Simulation summary

HSE06+D3 run on WSSe in P3m1, #156, P3m1-type order, 20% pairs of dissimilar atoms finished: energy per atom referenced to the P3m1-ordered phase with 13% unlike pairs = -1.457 meV/atom